We ran transition-state theory on rev-vdW-DF2//r2SCAN+rVV10 on methoxo(methyl)bis(methylcyclopentadienyl)hafnium adsorbed on a full inhibitor layer of trimethoxy(propyl)silane (bound by Si(nPr)(OMe)3 → SiC5H13O2* + CH2O* + ½ H2; 2.0 per nm²) on clean (110) surface of tungsten (surface cell area 1.48 nm²) (remark: not checked against measurements; with estimated vibrations) and found that its Arrhenius parameter Ea of molecular desorption at 250 °C is 0.90 eV, its log10 of the rate constant for non-dissociative desorption in s⁻¹ at 150 °C is 8.0, its log10 of the rate constant for non-dissociative desorption in s⁻¹ at 250 °C is 10.1 and its log10 of the rate constant for non-dissociative desorption in s⁻¹ at 350 °C is 11.5.
We ran transition-state theory on rev-vdW-DF2//r2SCAN+rVV10 on butanethiol adsorbed on clean (110) surface of molybdenum (surface cell area 1.12 nm²) (remark: this method missed its lab check on desorption) and found that its Arrhenius parameter Ea of molecular desorption at 250 °C is 1.78 eV, its log10 of the rate constant for non-dissociative desorption in s⁻¹ at 150 °C is -3.1, its log10 of the rate constant for non-dissociative desorption in s⁻¹ at 250 °C is 1.0, its log10 of the rate constant for non-dissociative desorption in s⁻¹ at 350 °C is 3.7 and its log10 of the rate constant for non-dissociative desorption in s⁻¹ at 450 °C is 5.7.
When bis(ethylcyclopentadienyl)ruthenium adsorbed on a full inhibitor layer of acetic acid (bound by AcOH + OH* → C2H3O2* + H2O; 6.7 per nm²), less one molecule per cell, on amorphous HfO2 with 6.7 OH/nm² (surface cell area 1.19 nm²) is calculated with transition-state theory on optB88-vdW//r2SCAN+rVV10 (remark: not checked against measurements; one patch of a glass that a learned potential made; with estimated vibrations), the Arrhenius parameter Ea of molecular desorption at 250 °C is 0.75 eV, the log10 of the rate constant for non-dissociative desorption in s⁻¹ at 150 °C is 9.3, the log10 of the rate constant for non-dissociative desorption in s⁻¹ at 250 °C is 11.0 and the log10 of the rate constant for non-dissociative desorption in s⁻¹ at 350 °C is 12.2.
We ran transition-state theory on HSE06-D3(BJ)//r2SCAN+rVV10 on HfCl4 adsorbed on a full inhibitor layer of aniline (bound by aniline + OH* → C6H6N* + H2O; 2.3 per nm²) on hydroxylated m-ZrO2(-111) with 4.5 × 10¹⁴ bridging OH/cm² (surface cell area 1.33 nm²) (remark: not checked against measurements; with estimated vibrations) and found that its Arrhenius parameter Ea of molecular desorption at 250 °C is 1.82 eV, its log10 of the rate constant for non-dissociative desorption in s⁻¹ at 150 °C is -4.4, its log10 of the rate constant for non-dissociative desorption in s⁻¹ at 250 °C is -0.2 and its log10 of the rate constant for non-dissociative desorption in s⁻¹ at 350 °C is 2.6.
When MoO2Cl2 adsorbed on a full inhibitor layer of HCOOH (bound by HCOOH + NH2* → CHO2* + NH3; 4.3 per nm²) on amorphous Si3N4 with surface densities of 4.3 NH2 and 4.3 NH per nm² (surface cell area 1.16 nm²) is calculated with transition-state theory on rev-vdW-DF2//r2SCAN+rVV10 (remark: not checked against measurements; one patch of a glass that a learned potential made; the slab has a lower form; with estimated vibrations), the Arrhenius parameter Ea of molecular desorption at 400 °C is 0.60 eV, the log10 of the rate constant for non-dissociative desorption in s⁻¹ at 250 °C is 11.5 and the log10 of the rate constant for non-dissociative desorption in s⁻¹ at 400 °C is 12.8.
When H2O adsorbed on a full inhibitor layer of (dimethylamino)trimethylsilane (bound by SiMe3(NMe2) + H* → SiC3H9* + C2H7N; 2.8 per nm²) on amorphous SiO2 with 4.1 OH/nm² (surface cell area 1.45 nm²) is calculated with transition-state theory on ωB97M-V//r2SCAN+rVV10 (remark: r2SCAN+rVV10 missed its lab check on layers' densities and losses; one patch of a glass that a learned potential made; the slab has a lower form), the Arrhenius parameter Ea of molecular desorption at 250 °C is 0.44 eV, the log10 of the rate constant for non-dissociative desorption in s⁻¹ at 150 °C is 10.1, the log10 of the rate constant for non-dissociative desorption in s⁻¹ at 250 °C is 11.1, the log10 of the rate constant for non-dissociative desorption in s⁻¹ at 350 °C is 11.8 and the log10 of the rate constant for non-dissociative desorption in s⁻¹ at 450 °C is 12.2.
When WCl5 adsorbed on a full inhibitor layer of acetylacetone (enol) (bound by Hacac + OH* → C5H7O2* + H2O; 3.6 per nm²), less one molecule per cell, on amorphous Al2O3 with 7.2 OH per nm² (1.11 nm² cell) is calculated with transition-state theory on HSE06-D3(BJ)//r2SCAN+rVV10 (remark: not checked against measurements; one patch of a glass that a learned potential made; the slab has a lower form; with estimated vibrations), the Arrhenius parameter Ea of molecular desorption at 400 °C is 1.15 eV, the log10 of the rate constant for non-dissociative desorption in s⁻¹ at 250 °C is 7.0, the log10 of the rate constant for non-dissociative desorption in s⁻¹ at 400 °C is 9.5 and the log10 of the rate constant for non-dissociative desorption in s⁻¹ at 550 °C is 11.0.
We ran transition-state theory on rev-vdW-DF2//r2SCAN+rVV10 on bis(ethylcyclopentadienyl)ruthenium adsorbed on a full inhibitor layer of HCOOH (bound by HCOOH → CHO2* + ½ H2; 7.6 per nm²), less one molecule per cell, on clean (0001) surface of ruthenium (surface cell area 1.57 nm²) (remark: not checked against measurements; with estimated vibrations) and found that its Arrhenius parameter Ea of molecular desorption at 250 °C is 0.63 eV, its log10 of the rate constant for non-dissociative desorption in s⁻¹ at 150 °C is 10.8 and its log10 of the rate constant for non-dissociative desorption in s⁻¹ at 250 °C is 12.2.
We ran transition-state theory on rev-vdW-DF2//r2SCAN+rVV10 on butanethiol adsorbed on OH-terminated wz-CoO(0001), 5.7 bridge-bonded OH per nm², a model for cobalt's native oxide (surface cell area 1.40 nm²) (remark: not checked against measurements; includes a rearrangement of the surface; this method nearly closes the oxide's gap) and found that its Arrhenius parameter Ea of molecular desorption at 250 °C is 1.01 eV, its log10 of the rate constant for non-dissociative desorption in s⁻¹ at 150 °C is 5.5, its log10 of the rate constant for non-dissociative desorption in s⁻¹ at 250 °C is 7.8, its log10 of the rate constant for non-dissociative desorption in s⁻¹ at 350 °C is 9.3 and its log10 of the rate constant for non-dissociative desorption in s⁻¹ at 450 °C is 10.4.
We ran transition-state theory on ωB97M-V//r2SCAN+rVV10 on butanal adsorbed on amorphous WO3 surface bearing 4.1 OH groups per square nanometer, a model of the native oxide on W metal (surface cell area 1.46 nm²) (remark: not checked against measurements; one patch of a glass that a learned potential made) and found that its Arrhenius parameter Ea of molecular desorption at 250 °C is 0.94 eV, its log10 of the rate constant for non-dissociative desorption in s⁻¹ at 150 °C is 6.2, its log10 of the rate constant for non-dissociative desorption in s⁻¹ at 250 °C is 8.3, its log10 of the rate constant for non-dissociative desorption in s⁻¹ at 350 °C is 9.7 and its log10 of the rate constant for non-dissociative desorption in s⁻¹ at 450 °C is 10.8.
We ran transition-state theory on r2SCAN+rVV10 on C6H6 adsorbed on clean (111) surface of copper (surface cell area 0.88 nm²) and found that its Arrhenius parameter Ea of molecular desorption at 250 °C is 0.70 eV, its log10(ν_des / s⁻¹) for desorption of the intact molecule at 250 °C is 14.9, its log10 of the rate constant for non-dissociative desorption in s⁻¹ at 150 °C is 6.5, its log10 of the rate constant for non-dissociative desorption in s⁻¹ at 250 °C is 8.2, its log10 of the rate constant for non-dissociative desorption in s⁻¹ at 350 °C is 9.2 and its log10 of the rate constant for non-dissociative desorption in s⁻¹ at 450 °C is 10.0.
When bis(2,4-dimethylpentadienyl)ruthenium adsorbed on amorphous TiO2 with 4.1 OH/nm² (surface cell area 1.46 nm²) is calculated with transition-state theory on r2SCAN+rVV10 (remark: not checked against measurements; one patch of a glass that a learned potential made), the Arrhenius parameter Ea of molecular desorption at 250 °C is 1.17 eV, the log10(ν_des / s⁻¹) for desorption of the intact molecule at 250 °C is 17.7, the log10 of the rate constant for non-dissociative desorption in s⁻¹ at 150 °C is 3.8, the log10 of the rate constant for non-dissociative desorption in s⁻¹ at 250 °C is 6.4, the log10 of the rate constant for non-dissociative desorption in s⁻¹ at 350 °C is 8.2 and the log10 of the rate constant for non-dissociative desorption in s⁻¹ at 450 °C is 9.5.
We ran transition-state theory on optB88-vdW//r2SCAN+rVV10 on H2 adsorbed on MoO2Cl2-reacted AlN(0001) (N-H* → N-MoO2Cl*, HCl byproduct) with an initial termination of NH2 on 3/4 and NH3 on 1/4 of the top Al sites (surface cell area 1.00 nm²) (remark: not checked against measurements; the polar slab has an unscreened field; the precursor's own reaction is doubtful; the reference surface relaxed to a lower form) and found that its Arrhenius parameter Ea of molecular desorption at 250 °C is 0.03 eV, its log10 of the rate constant for non-dissociative desorption in s⁻¹ at 150 °C is 12.3, its log10 of the rate constant for non-dissociative desorption in s⁻¹ at 250 °C is 12.3, its log10 of the rate constant for non-dissociative desorption in s⁻¹ at 350 °C is 12.4 and its log10 of the rate constant for non-dissociative desorption in s⁻¹ at 450 °C is 12.4.
We ran transition-state theory on optB88-vdW//r2SCAN+rVV10 on (dimethylamino)trimethylsilane adsorbed on amorphous Ta2O5 with 4.7 OH/nm² (surface cell area 1.27 nm²) (remark: not checked against measurements; one patch of a glass that a learned potential made; the slab has a lower form) and found that its Arrhenius parameter Ea of molecular desorption at 250 °C is 1.26 eV, its log10 of the rate constant for non-dissociative desorption in s⁻¹ at 150 °C is 5.0, its log10 of the rate constant for non-dissociative desorption in s⁻¹ at 250 °C is 7.9, its log10 of the rate constant for non-dissociative desorption in s⁻¹ at 350 °C is 9.8 and its log10 of the rate constant for non-dissociative desorption in s⁻¹ at 450 °C is 11.2.
When bis(tert-butylimido)bis(dimethylamido)molybdenum adsorbed on Mo native oxide, modeled as a-MoO3 with 4.1 OH/nm² (surface cell area 1.46 nm²) is calculated with transition-state theory on rev-vdW-DF2//r2SCAN+rVV10 (remark: not checked against measurements; an electron probably moves on adsorption; one patch of a glass that a learned potential made; the adsorbed molecule is an ion), the Arrhenius parameter Ea of molecular desorption at 250 °C is 1.12 eV, the log10 of the rate constant for non-dissociative desorption in s⁻¹ at 150 °C is 6.4, the log10 of the rate constant for non-dissociative desorption in s⁻¹ at 250 °C is 9.0, the log10 of the rate constant for non-dissociative desorption in s⁻¹ at 350 °C is 10.7 and the log10 of the rate constant for non-dissociative desorption in s⁻¹ at 450 °C is 11.9.
When bis(tert-butylimido)bis(dimethylamido)molybdenum adsorbed on bare TiSi2(001) in the C54 phase (surface cell area 1.57 nm²) is calculated with transition-state theory on optB88-vdW//r2SCAN+rVV10 (remark: not checked against measurements; includes a rearrangement of the surface; the adsorbed molecule has a nearly broken bond; the slab has a lower form), the Arrhenius parameter Ea of molecular desorption at 250 °C is 3.54 eV, the log10 of the rate constant for non-dissociative desorption in s⁻¹ at 150 °C is -17.6, the log10 of the rate constant for non-dissociative desorption in s⁻¹ at 250 °C is -9.5, the log10 of the rate constant for non-dissociative desorption in s⁻¹ at 350 °C is -4.0 and the log10 of the rate constant for non-dissociative desorption in s⁻¹ at 450 °C is -0.1.
When MoO2Cl2 adsorbed on a full inhibitor layer of hexamethyldisilazane (bound by SiMe3(NHSiMe3) → Si2C6H18N* + ½ H2; 1.7 per nm²) on pristine TiN(100) (surface cell area 1.78 nm²) is calculated with transition-state theory on optB88-vdW//r2SCAN+rVV10 (remark: not checked against measurements; its electronic state is in doubt; with estimated vibrations), the Arrhenius parameter Ea of molecular desorption at 400 °C is 3.22 eV, the log10 of the rate constant for non-dissociative desorption in s⁻¹ at 250 °C is -11.9, the log10 of the rate constant for non-dissociative desorption in s⁻¹ at 400 °C is -5.0 and the log10 of the rate constant for non-dissociative desorption in s⁻¹ at 550 °C is -0.6.